DFT results

Ni3Sn2 in R-3m, (10-11) surface, 4.4 Å film by r2SCAN+rVV10 -> WF 4.6 eV
HfTaSe$_2$Te$_2$ in P2/m, no. 10, ultrathin sheet, 1-layer by rMGGAC (remark: doubtful) -> WF 4.7 eV
CeTeCl, (001)-oriented film, thickness of about 8 Å, with substitution of the outermost Te by S by PBEsol+SOC -> WF 4.5 eV
Sr2Bi3 in Pnna, (001) surface, 9.9 Å film by HSE -> WF 3.2 eV
Y6Al2O in Fm-3m, (111) surface, 16.4 Å film by HSE -> WF 3.6 eV
Pt2B, (10-11) film, about 10 Å thick, with Au for the outermost Pt by HSE -> WF 5.2 eV
Ti$_4$Mo$_3$, (10$\bar{1}$1)-oriented film, approximately 11 Å thick, {433} in cubic notation, with niobium replacing the outermost titanium by HSEsol -> WF 3.3 eV
Sc$_4$Rh$_2$Ga in R$\bar{3}$m, no. 166, (0001) face, t$_{film}$ = 21.8 Å by vdW-DF3-opt1 -> WF 3.0 eV